Simulation summary

Crystal, Space group, System, Theory, Remark, Mean lattice thermal conductivity in r2SCAN+U at 300 K [W/(m K)], Lattice thermal conductivity in its worst direction at 300 K by the Boltzmann equation in r2SCAN+U [W/(m K)], Ratio of the best direction's lattice thermal conductivity to the worst's at 300 K by the Boltzmann equation in r2SCAN+U
monoclinic Na₂Ni₃O₆, C2/m, temperature: 300, Boltzmann equation in r2SCAN+U, without scattering by spins, 11.4, 4.16, 3.82